We ran r2SCAN+U on Na<sub>2</sub>V<sub>6</sub>O<sub>15</sub> (P2<sub>1</sub>/m) (element: Na) and found that its average binding energy of the Na atoms is 3.57 eV per atom, its average potential vs. Na metal for complete Na removal is 3.57 V, its relative volume increase over the lattice with all sodium extracted is 2.9 %, its energy above the convex hull of competing phases for the host emptied of all sodium is 30 meV/atom and its maximum strain on full Na extraction is 3.0 %.